First-principles data

[PBEsol+DMFT] Ni2YSiP (space group I4mm), neutral point defect V_Si, periodic cell with 25 atoms: maximum PM-phase persistent d-shell moment = 0.066 Bohr magnetons, largest instantaneous d-shell moment m_inst = 0.978 Bohr magnetons
[PBEsol+DMFT] TiHf5N6 (space group P2/m), point defect C_N (site 4 of 4), 1 of 12 replaced: maximum PM-phase persistent d-shell moment = 0.161 Bohr magnetons, largest instantaneous d-shell moment m_inst = 1.448 Bohr magnetons
[PBEsol+DMFT] cobalt monosilicide (space group R-3m): maximum PM-phase persistent d-shell moment = 0.266 Bohr magnetons, largest instantaneous d-shell moment m_inst = 1.314 Bohr magnetons, quasiparticle mass enhancement = 1.443
[PBEsol+DMFT] TiScP (space group P4/nmm): maximum PM-phase persistent d-shell moment = 0.214 Bohr magnetons, largest instantaneous d-shell moment m_inst = 1.650 Bohr magnetons, quasiparticle mass enhancement = 1.134
[PBEsol+DMFT] MoHf2Ba3O9 (space group P-3m1), neutral point defect V_Ba (site 2 of 2), periodic cell with 30 atoms: maximum PM-phase persistent d-shell moment = 1.681 Bohr magnetons, largest instantaneous d-shell moment m_inst = 2.119 Bohr magnetons
[PBEsol+DMFT] CdPtRh2O6 (space group Cmmm), N substituting for O (2-fold site), 1 in 24: maximum PM-phase persistent d-shell moment = 0.245 Bohr magnetons, largest instantaneous d-shell moment m_inst = 1.349 Bohr magnetons
[PBEsol+DMFT] FeC6Sn2N6 (space group P-3): maximum PM-phase persistent d-shell moment = 0.030 Bohr magnetons, largest instantaneous d-shell moment m_inst = 1.436 Bohr magnetons
[PBEsol+DMFT] ScCoH3 (space group Cmcm): maximum PM-phase persistent d-shell moment = 0.229 Bohr magnetons, largest instantaneous d-shell moment m_inst = 1.368 Bohr magnetons
[PBEsol+DMFT] D03 triiron aluminide, point defect Cd_Fe (next to 8 Fe), 1 of 24 replaced: maximum PM-phase persistent d-shell moment = 2.274 Bohr magnetons, largest instantaneous d-shell moment m_inst = 2.581 Bohr magnetons
[PBEsol+DMFT] Mn3RuS6 (space group R-3), point defect Ni_Mn (site 1 of 2), 1 of 9 replaced (remark: not the ground state): maximum PM-phase persistent d-shell moment = 3.726 Bohr magnetons, largest instantaneous d-shell moment m_inst = 3.888 Bohr magnetons
[PBEsol+DMFT] NiBa3N2O (space group P4/mmm), point defect P_O, 1 of 4 replaced: maximum PM-phase persistent d-shell moment = 0.431 Bohr magnetons, largest instantaneous d-shell moment m_inst = 1.099 Bohr magnetons
[PBEsol+DMFT] Ba3CrO5 (space group I4/mcm), neutral Cr vacancy, 36-atom cell (remark: doubtful: the run may have ended in a false, metastable or unconverged electronic or spin state): maximum PM-phase persistent d-shell moment = 1.665 Bohr magnetons, largest instantaneous d-shell moment m_inst = 2.163 Bohr magnetons
[PBEsol+DMFT] Fe3Ge (space group Pm-3m), point defect Ag_Ge, 25% Ag substitution: maximum PM-phase persistent d-shell moment = 1.645 Bohr magnetons, largest instantaneous d-shell moment m_inst = 2.258 Bohr magnetons
[PBEsol+DMFT] Fe3Co4Ga (space group P4/mmm): maximum PM-phase persistent d-shell moment = 2.512 Bohr magnetons, largest instantaneous d-shell moment m_inst = 2.746 Bohr magnetons
[PBEsol+DMFT] WFeO4Cl (space group P4/nmm), neutral point defect Cl_i, periodic cell with 28 atoms (remark: not the ground state): maximum PM-phase persistent d-shell moment = 4.721 Bohr magnetons, largest instantaneous d-shell moment m_inst = 4.749 Bohr magnetons
[PBEsol+DMFT] Ni4Pd4Pt (space group I4/mmm), neutral point defect V_Ni, periodic cell with 27 atoms: maximum PM-phase persistent d-shell moment = 0.681 Bohr magnetons, largest instantaneous d-shell moment m_inst = 1.062 Bohr magnetons
[PBEsol+DMFT] Al3AgCo2 (space group P4/mmm): maximum PM-phase persistent d-shell moment = 0.203 Bohr magnetons, largest instantaneous d-shell moment m_inst = 1.317 Bohr magnetons, quasiparticle mass enhancement = 1.369
[PBEsol+DMFT] Pd5Co (space group R32), point defect Ir_Co, 1 of 4 replaced: maximum PM-phase persistent d-shell moment = 1.867 Bohr magnetons, largest instantaneous d-shell moment m_inst = 1.985 Bohr magnetons
[PBEsol+DMFT] Nb2TaO6 (space group P42/mnm), (101)-oriented surface, 8.6-Å-thick slab: maximum PM-phase persistent d-shell moment = 0.241 Bohr magnetons, largest instantaneous d-shell moment m_inst = 1.452 Bohr magnetons
[PBEsol+DMFT] BiRhS (space group P213): maximum PM-phase persistent d-shell moment = 0.044 Bohr magnetons, largest instantaneous d-shell moment m_inst = 1.167 Bohr magnetons
[PBEsol+DMFT] Nb2FeS6 (space group C2/m): maximum PM-phase persistent d-shell moment = 2.137 Bohr magnetons, largest instantaneous d-shell moment m_inst = 2.425 Bohr magnetons
[PBEsol+DMFT] NiCo4Nb (space group F-43m), point defect Hf_Nb, 1 of 4 replaced: maximum PM-phase persistent d-shell moment = 0.532 Bohr magnetons, largest instantaneous d-shell moment m_inst = 1.756 Bohr magnetons
[PBEsol+DMFT] Cd3Mg2S4Te (space group I-4m2), point defect Cu_Mg, 25% Cu substitution: maximum PM-phase persistent d-shell moment = 0.000 Bohr magnetons, largest instantaneous d-shell moment m_inst = 0.162 Bohr magnetons
[PBEsol+DMFT] PtNiLa2O6 (space group C2/m), point defect Bi_Ni, 1 of 4 replaced (remark: not the ground state): maximum PM-phase persistent d-shell moment = 1.815 Bohr magnetons, largest instantaneous d-shell moment m_inst = 1.877 Bohr magnetons
[PBEsol+DMFT] GaZnTiZr (space group F222): maximum PM-phase persistent d-shell moment = 0.308 Bohr magnetons, largest instantaneous d-shell moment m_inst = 1.680 Bohr magnetons, quasiparticle mass enhancement = 1.187
[PBEsol+DMFT] RhVSb (space group F-43m), (110)-oriented surface, 8.5-Å-thick slab: maximum PM-phase persistent d-shell moment = 2.357 Bohr magnetons, largest instantaneous d-shell moment m_inst = 2.788 Bohr magnetons
[PBEsol+DMFT] Ni3Se4O10Cl2 (space group C2/m), Fe substituting for Ni (site 1 of 2), 16.7% Fe (remark: not the ground state): maximum PM-phase persistent d-shell moment = 3.854 Bohr magnetons, largest instantaneous d-shell moment m_inst = 3.873 Bohr magnetons
[PBEsol+DMFT] Co2MnGe (space group Fm-3m): maximum PM-phase persistent d-shell moment = 3.403 Bohr magnetons, largest instantaneous d-shell moment m_inst = 3.583 Bohr magnetons
[PBEsol+DMFT] MgNiP (space group P63/mmc), B substituting for P, 1 in 8: maximum PM-phase persistent d-shell moment = 0.100 Bohr magnetons, largest instantaneous d-shell moment m_inst = 0.973 Bohr magnetons
[PBEsol+DMFT] FeLaCN (space group P4/nmm): maximum PM-phase persistent d-shell moment = 0.276 Bohr magnetons, largest instantaneous d-shell moment m_inst = 1.760 Bohr magnetons, quasiparticle mass enhancement = 1.419
[PBEsol+DMFT] Mn2BaAs2O (space group P4/mmm): maximum PM-phase persistent d-shell moment = 3.674 Bohr magnetons, largest instantaneous d-shell moment m_inst = 3.835 Bohr magnetons
[PBEsol+DMFT] Mn2MgCl6 (space group C2/m), neutral point defect V_Mn, periodic cell with 36 atoms (remark: not the ground state): maximum PM-phase persistent d-shell moment = 4.865 Bohr magnetons, largest instantaneous d-shell moment m_inst = 4.878 Bohr magnetons